Simulation summary

We ran PBEsol on neutral v_{Ag} in Ca2RhAgN (P4/mmm, #123) (30-atom supercell, referenced to the pure elements) and found that its E_f is 0.52 eV.
We ran r2SCAN on neutral v_{O} (site 3 of 8) in Sr3CaSn4O12 (Pm, #6) (40-atom supercell, referenced to the pure elements) and found that its E_f is 4.70 eV.